{"compound": "WO₂", "space_group": "P2₁/c, monoclinic", "method": "r2SCAN", "electronic DOS in a window of about ±0.4 eV centered on the Fermi energy [states/eV per atom]": 0.183}